Rb2NaMnCl6 in P2_1/c, #14 | PBE+U | ρ_calc: 2.69 g cm⁻³